DFT results

NaMg$_2$AlS$_4$ (I-42m, No. 121); HSE; calculated minimum direct energy gap 4.53 eV; calculated energy gap including spin-orbit interaction 4.47 eV